{"compound": "FeCoRuGe", "space_group": "R-3m", "system": "superlattice period 2 + 2", "method": "PET-OMat-S (machine-learned potential)", "bulk modulus [GPa]": 196}
{"compound": "W2Pt2AlCu", "space_group": "P4mm", "system": "1 + 1 superlattice", "method": "EAM (force field)", "bulk modulus [GPa]": 136}
{"compound": "ordered Ba0.5Ca0.5Si2", "space_group": "P6/mmm", "system": "superlattice period 2 + 2", "method": "PET-OMAD-S (machine-learned potential)", "bulk modulus [GPa]": 55}
{"compound": "ordered AlSb0.5As0.5", "space_group": "Cmmm", "system": "superlattice period 1 + 1", "method": "PET-OMAD-S (machine-learned potential)", "bulk modulus [GPa]": 53}
{"compound": "Sc3TiNiPt", "space_group": "Pmma", "system": "superlattice period 2 + 2", "method": "MACE-MPA-0 (machine-learned potential)", "bulk modulus [GPa]": 97}
{"compound": "CrMoAs4", "space_group": "P-3m1", "system": "superlattice period 2 + 2", "method": "DFT (PBEsol)", "bulk modulus [GPa]": 112}
{"compound": "MoPt2Pd2", "space_group": "C2/m", "method": "MACE-MPA-0 (machine-learned potential)", "bulk modulus [GPa]": 245}
{"compound": "LaYZn2As2O2", "space_group": "P21/m", "system": "2 + 2 superlattice", "method": "SevenNet-l3i5 (machine-learned potential)", "bulk modulus [GPa]": 57}
{"compound": "ordered Hf0.5Ti0.5Ir", "space_group": "Pmma", "system": "superlattice period 2 + 2", "method": "SevenNet-l3i5 (machine-learned potential)", "bulk modulus [GPa]": 220}
{"compound": "Na2SrS2", "space_group": "P-3m1", "method": "PET-OMat-S (machine-learned potential)", "bulk modulus [GPa]": 36}
{"compound": "Cr3Sn", "space_group": "P63/mmc", "method": "PET-OMat-S (machine-learned potential)", "bulk modulus [GPa]": 148}
{"compound": "DyCuOTe", "space_group": "P4/nmm", "method": "SevenNet-l3i5 (machine-learned potential)", "bulk modulus [GPa]": 74}